crystal  symmetry  system  expt.  theory  remark  total magnetic moment per atom [μB/atom]
CuCo5Pt2  #65  -  -  MS-B86bl  -  1.23
RuKCs2C6N6  #225  -  -  SCAN+rVV10  -  0.06
ReNa3H6  #225  -  -  SCAN  -  0.20
γ′-Ni3Al  Pm-3m  -  saturation moment per atom 0.0563 μB (magnetization measurement)  DFT (r2SCAN)  -  0.22
FeBaO2H  #123  parallel spin alignment  -  DFT (r2SCAN)  -  0.82
C4H12Br4CuN2  #15  12 GPa  -  r2SCAN+D3(BJ)  -  0.04
FeB  #141  10 GPa  FeB (Pnma) at ambient pressure: saturation moment per atom 0.56 μB (extrapolated to 0 K)  DFT (r2SCAN)  -  1.02
tetragonal CoLa2O4  #139  -  -  hybrid DFT (HSE06)  doubtful: the run may have ended in a false, metastable or unconverged electronic or spin state  0.14